| compound | space group | system | theory | remark | result |
|---|---|---|---|---|---|
| NbTa10 | C2/m | (001) surface, 14.2 Å film | PBEsol | - | D(E) averaged from about 0.2 eV below to about 0.2 eV above EF 1.161 states/eV per atom |
| Co3Ti | I4/mmm | (100) surface, 7.1 Å film | r2SCAN | doubtful | D(E) averaged from about 0.2 eV below to about 0.2 eV above EF 0.720 states/eV per atom; spin polarization near the Fermi level -42.04 %; maximum site-projected spin moment 1.851 μ_B |
| Al3PtY3Si2 | P-62m | (10-10) surface, 11.8 Å film | PBEsol | doubtful | D(E) averaged from about 0.2 eV below to about 0.2 eV above EF 0.328 states/eV per atom |
| Y2HfRh2 | P4/mbm | - | r2SCAN | - | D(E) averaged from about 0.2 eV below to about 0.2 eV above EF 0.703 states/eV per atom |
| Al4Co3 | R3m | (11-20) surface, 5.4 Å film | WC | - | D(E) averaged from about 0.2 eV below to about 0.2 eV above EF 0.854 states/eV per atom; spin polarization near the Fermi level -46.56 %; maximum site-projected spin moment 1.538 μ_B |
| Ba2SrCa | P4mm | (110) surface, 10.1 Å film | r2SCAN+D3(BJ)-ATM+SOC | - | D(E) averaged from about 0.2 eV below to about 0.2 eV above EF 1.385 states/eV per atom |
| Ni2PdCoFe2 | - | (100) film, about 11 Å thick (on the ordered crystal's own axes) | BLYP | - | D(E) averaged from about 0.2 eV below to about 0.2 eV above EF 0.998 states/eV per atom; spin polarization near the Fermi level -66.84 %; maximum site-projected spin moment 3.072 μ_B |
| IrNb8 | I4/mmm | - | HSE06 | - | D(E) averaged from about 0.2 eV below to about 0.2 eV above EF 0.703 states/eV per atom |
| Pb3Yb | - | (111) film, about 8 Å thick, with In for the outermost Pb | LDA | doubtful | D(E) averaged from about 0.2 eV below to about 0.2 eV above EF 0.609 states/eV per atom |
| Ba3Au | - | (11-20) film, about 14 Å thick, with Cu for the outermost Au | BEEF-vdW | - | D(E) averaged from about 0.2 eV below to about 0.2 eV above EF 1.290 states/eV per atom |
| AlMo2 | P-3m1 | (10-11) surface, 11.0 Å film | r2SCAN | - | D(E) averaged from about 0.2 eV below to about 0.2 eV above EF 0.535 states/eV per atom |
| LaRuPdSi2 | I-4m2 | (100) surface, 8.2 Å film | r2SCAN | doubtful | D(E) averaged from about 0.2 eV below to about 0.2 eV above EF 0.509 states/eV per atom |
| CoRuTi2Si2 | Pmn2_1 | (100) surface, 7.6 Å film | r2SCAN+rVV10 | - | D(E) averaged from about 0.2 eV below to about 0.2 eV above EF 0.766 states/eV per atom |
| Nb2Ta2CN | P3m1 | (11-20) surface, 6.2 Å film | r2SCAN | - | D(E) averaged from about 0.2 eV below to about 0.2 eV above EF 0.661 states/eV per atom |
| thallium cobalt trichloride | P6_3/mmc | (10-10) surface, 5.9 Å film | PBEsol | - | D(E) averaged from about 0.2 eV below to about 0.2 eV above EF 0.824 states/eV per atom; spin polarization near the Fermi level -94.30 %; maximum site-projected spin moment 2.434 μ_B |
| Zn6CuZr2 | P-3m1 | (0001) surface, 11.0 Å film | PBEsol | - | D(E) averaged from about 0.2 eV below to about 0.2 eV above EF 0.881 states/eV per atom |